| Crystal | Symmetry | Functional | Au-site bond length averaged over the 12 nearest neighbours [Å] |
|---|---|---|---|
| Ag4 Au1 Pd1 Sn2 | Pm | DFT-PBEsol | 2.931 |
| Au1 In2 | C2/m | DFT-PBEsol | 3.071 |